| crystal | system | theory | remark | Hf 4f7/2 relative binding energy (substrate line set to zero) [eV] | Hf 4f7/2 CLS in the initial-state approximation, relative to the substrate peak [eV] | final-state relaxation term in BE(Hf 4f7/2) − BE(substrate Hf 4f7/2) [eV] |
|---|---|---|---|---|---|---|
| hydroxylated m-HfO2(-111) with 2.3 terminal OH, 2.3 bridging OH and 2.3 H2O per nm² | Hf atom (bonded to 4 N, and to O of the surface) of intact adsorbed Hf(NMe2)4, 0.76 nm⁻² coverage | r2SCAN ΔSCF on r2SCAN+rVV10 geometries | its lab check passed, but had no case like this; at best metastable, as a reacted form is lower; a bond of the surface opens; less sure for a transition metal in a compound | -0.65 | -0.62 | -0.03 |